formula; space group; system; experiment; theory; remark; result
ordered Nb0.5Ta0.5C; R3m, no. 160; -; -; PET-OMAD-S (machine-learned potential); -; lowest optical phonon at the zone centre (negative if imaginary) 101.1 cm⁻¹
3R-CuInO2; -; under uniaxial strain of -1% in the [0001] direction; -; PBE; -; theoretical smallest direct gap 0.632 eV
Ba2RuNbO6; P4/mmm; -; -; MACE-MPA-0 (machine-learned potential); -; bulk modulus 155 GPa
Re; P6_3/mmc, no. 194; uniaxial strain ∥ [0001]: +3%, transverse dimensions constant; -; EAM (force field); -; lowest optical phonon at the zone centre (negative if imaginary) 85.25 cm⁻¹
tantalum titanium silicide (TaTi3Si4); Pm, no. 6; -; -; LDA; -; formation energy -0.8 eV per atom
ReMoS2Se2; -; 2D form, strained +0.5% along both in-plane axes; -; PBE; -; "mean distance to the nearest neighbour 2.439 Å; height between the outermost atoms 3.403 Å; shortest distance from S to its first shell of neighbours 2.372 Å; longest distance from S to its first shell of neighbours 2.479 Å"
Zr2CSi; Pmmn, no. 59; under an applied pressure of 1.5 GPa; -; PET-OMat-S (machine-learned potential); -; volume 16 Å³ per atom
rutile TiO2; P42/mnm; at 4.5 GPa; TiO2 (rutile, P42/mnm) at ambient pressure: smallest direct gap = 3.2 eV; HSE03; -; theoretical smallest direct gap 3.001 eV
Ga4N3As; P3m1, no. 156; under uniaxial strain of +3% in the [1-100] direction; -; GFN1-xTB (tight binding); -; "energy relative to the unstrained cell 4.156 meV/atom; uniaxial stress, positive in tension 2.894 GPa"
Pb4SnS3Te2; I4mm, no. 107; under uniaxial strain of -1% in the [110] direction; -; LDA; -; mean transverse strain 0.099 %
iron nickel oxide (Fe5NiO8); R-3m, no. 166; (0001) in-plane biaxial strain of +1%; -; PBE; not the ground state; "lattice constant a 6.020 Å; lattice constant c 14.54 Å; density 5.085 g/cm³; mean distance to the nearest neighbour 1.969 Å; shortest distance from Fe to its first shell of neighbours 1.920 Å; longest distance from Fe to its first shell of neighbours 2.074 Å"
ordered Mo0.5W0.5S2; -; 2D form; -; LDA; -; ionization energy 6.1 eV